Computed values

At the r2SCAN level, neutral nitrogen in an interstitial position in BaPtAuAs2 [#129] (supercell size: 30 atoms) shows a density of states within about 0.4 eV of the Fermi level of 0.327 states/eV per atom.